zinc-blende GaP (F-43m), As on Ga's site, net spin 0 μB at charge +2 and 1 μB at charge +1 | DD-r2SCAN (remark: the same atoms are lower as another defect) | (2+/1+) thermodynamic transition level above the valence band edge 0.74 eV | (2+/1+) thermodynamic transition level below the conduction band edge 1.61 eV
w-AlN, point defect Sr_Al, charge +1, spin 1, about Cs symmetry, nucleus: Al with 4 N at 1.87 to 1.90 Å, 4.51 Å from the atom with the most spin, mean of 2 alike | HSE06 (remark: the isotropic part lacks core polarization) | smallest-magnitude principal value of the ²⁷Al hyperfine tensor 0.99 MHz | intermediate-magnitude principal value of the ²⁷Al hyperfine tensor 1.10 MHz | largest-magnitude principal component of A(²⁷Al) 3.45 MHz
ZrN (Fm-3m, No. 225), stretched equally in all directions within (100), thickness unconstrained | r²SCAN (remark: past the first instability in r2SCAN) | true stress averaged over the two in-plane directions at ε_biax = 10% 32.9 GPa | true stress averaged over the two in-plane directions at ε_biax = 12% 34.6 GPa | true stress averaged over the two in-plane directions at ε_biax = 14% 35.0 GPa | true stress averaged over the two in-plane directions at ε_biax = 16% 34.9 GPa | true stress averaged over the two in-plane directions at ε_biax = 18% 34.4 GPa | true stress averaged over the two in-plane directions at ε_biax = 20% 33.3 GPa
substitutionally I-doped w-CdS (P6₃mc), I_S at 1.39% site fraction of the S sublattice, 2.8×10²⁰ cm⁻³, periodically repeated neutral impurity, at the pure host's r2SCAN+rVV10 lattice constants, SOC not included | TASK on r2SCAN geometries (remark: not checked against measurements) | εF − εc for rigid undoped-host bands at matched electron concentration 0.571 eV | rigid-band density of states at the Fermi level of the undoped host at the same electron concentration 8.9e+20 per eV per cm³
CdF2(111), ligand transfer F* + SiHCl(CH3)2 → Cl* + SiHF(CH3)2, which hands Cl to a top Cd atom (originally bonded to 7 F), 1.50 nm² cell | ωB97M-V//r2SCAN+rVV10 (remark: r2SCAN+rVV10 missed its lab check on barriers) | intrinsic barrier from the adsorbed state 0.27 eV | transition state energy with respect to the separated reactants -0.24 eV | reverse barrier from the adsorbed products 1.34 eV
dissociation of adsorbed N2H4 into 2 adsorbed NH2 on Ru(0001) with 2.0 preadsorbed CH2CHCHCH2 per nm², slab area 1.02 × 10⁻¹⁴ cm² per cell | r2SCAN+rVV10//rev-vdW-DF2 (remark: the same calculation in rev-vdW-DF2 missed its lab check on clean surfaces' barriers; any barrier to entering the layer is left out) | transition-state energy relative to the gas-phase reactant -0.84 eV
a free-standing (011) film of 8 cation layers cut from antipolar orthorhombic (Pbca) HfO2, indexed on a 10.0 × 5.2 × 5.0 Å cell, with 6 H2O taken up on each face per 72 Å² cell | one-shot HSE06 on r2SCAN+rVV10 orbitals and geometries (remark: this method missed its lab check; some molecules are loosely bound and turn easily; sensitive to the arrangement of H; the k-mesh can miss a band edge) | depth of the bulk valence band maximum below the average of the two surface vacuum levels 6.92 eV
periclase (MgO), point defect Tc_Mg, charge +1, spin 1, about D4h symmetry, nucleus: Tc with 6 O at 2.05 to 2.12 Å, part of the defect and with the most spin | PBEsol on HSE06 geometries (remark: transition-metal guests' couplings missed their lab check; the orbital term is left out, and may be large) | isotropic ⁹⁹Tc hyperfine coupling a -240 MHz | ⁹⁹Tc dipolar hyperfine constant b (A∥ = a + 2b) 67.2 MHz
a-In-Al-O (In:Al = 2:1) containing an H_i defect, mean across sites | HSE06 + transition-state theory with r2SCAN prefactors (remark: a learned potential made the glass; not checked against measurements) | log10(k/s⁻¹) for the lowest-barrier proton transfer between O atoms at 100 °C, q = +1 4.2 | log10(k/s⁻¹) for the lowest-barrier proton transfer between O atoms at 250 °C, q = +1 6.6 | log10(k/s⁻¹) for the lowest-barrier proton transfer between O atoms at 400 °C, q = +1 7.9
a-In-Zn-O (cation ratio In:Zn = 1:1), Zn atom (bonded to 4 O at 1.85 to 2.03 Å), quenched structure 7, no defects | r²SCAN (remark: such values missed their lab check; a learned potential made the glass) | ⁶⁷Zn quadrupole coupling constant (C_Q) -25.0 MHz | asymmetry ηQ of the quadrupole coupling tensor 0.49
Al-terminated NiAl(100) with adsorbed Al(C2H5)2(acac), acac: acetylacetonate | detailed balance with unit sticking on optB88-vdW//rev-vdW-DF2 (remark: the same calculation in rev-vdW-DF2 missed its lab check on binding energies) | log10 k_des (s⁻¹) at 200 °C -15.2 | log10 k_des (s⁻¹) at 300 °C -9.0 | log10 k_des (s⁻¹) at 400 °C -4.7
V at the Σ3 (112)[1-10] symmetric tilt grain boundary in bcc Mo, one solute atom per 0.73 nm² | r²SCAN (remark: only its sign was checked against measurements) | Rice-Wang change in work of separation per solute atom, solute at its most stable site on either fracture surface (negative if embrittling) -0.17 eV | change in the Griffith work of interfacial separation due to the solute (most stable site on either fracture surface) -0.04 J/m^2